Calculated properties

Calculations on a Li interstitial defect next to a Zr-on-Hf substitution (Li(i)–Zr(Hf)) in m-HfO2 with hybrid DFT (HSE06) (remark: some electrons of Zr_Hf–Li_i(-1) may be the host's own; shallow levels aren't counted) yield a lowest stable charge of -1 e.
With hybrid DFT (HSE06), we obtain for a Zn-on-In substitution next to a C-on-O substitution (Zn(In)–C(O)) in cubic In2O3 (remark: shallow levels aren't counted) a lowest stable charge of 3 e.
Calculations on a Mg-on-Ga substitution next to a Ca-on-Ga substitution (Mg(Ga)–Ca(Ga)) in β-Ga2O3 in C2/m with hybrid DFT (HSE06) (remark: shallow levels aren't counted) yield a lowest stable charge of -2 e.
With hybrid DFT (HSE06), we obtain for a S-on-C substitution next to a S-on-C substitution (S(C)–S(C)) in 4H-SiC in P6_3mc (remark: shallow levels aren't counted) a lowest stable charge of 0 e.